Q: What does DFT (r2SCAN) give for AlTi3Zn2 in P4/mmm, no. 123?
A: The volume is 15.5 Å³ per atom.

Task: estimate the PET-MAD-S 1.6 (machine-learned potential) result for Cs2K2GaI5 in C2.
Answer: volume 49.2 Å³ per atom